DFT results

crystal	space group	system	method	calculated lowest direct bandgap [eV]
Bi2AsS2	C2/m	(010)-oriented surface, d_slab = 6.1 Å	PBEsol	0.452
Tl2ZnSiTe4	I-42m	(100)-oriented surface, d_slab = 4.2 Å	vdW-DF2	0.760
Hf2SnSe6	C2/m	sheet, 1 layer	optB86b-vdW	0.994
CuGaOS	P21/c	(001)-oriented surface, d_slab = 8.8 Å	LDA	1.078